First-principles data

At the PBE0-D3(BJ) level, the gas-phase reaction Mo(PF3)5 → Mo(PF3)4 + PF3 shows a reactant Mo-P distance to the leaving group of 2.350 Å, an overall Wiberg-Mayer bond order between the leaving ligand and the rest of the complex of 0.73, a relaxed force constant of the bond that breaks of 163 N/m, a q_Bader(leaving ligand) in the reactant of -0.10 e and a bond snapping energy (electronic, unrelaxed fragments) of 195 kJ mol⁻¹.